Simulation summary

crystal & case & functional & remark & result \\
\hline
surface reaction SiF$_3$* → SiF$_2$* + F* on the Si-terminated MnP-type RhSi(011) surface (axes b < a < c) & - & r²SCAN+rVV10//rev-vdW-DF2 & the same calculation in rev-vdW-DF2 missed its lab check & activation barrier from the adsorbed reactant 0.16 eV \\
amorphous In-Ga-Zn oxide (In:Ga:Zn = 3:1:2) & O atom (bonded to 4 In at 2.17 to 2.33 Å), defect-free, quenched sample 6 & r²SCAN with semicore states & such values missed their lab check; a learned potential made the glass & quadrupole coupling C_Q of ¹⁷O 4.22 MHz \\